Computed values

Within PBEsol, a Cs$_{2}$PdAuO$_{4}$(010) slab (Amm2, no. 38) (10.4 Å thick) is found to have a surface energy of 0.16 J/m².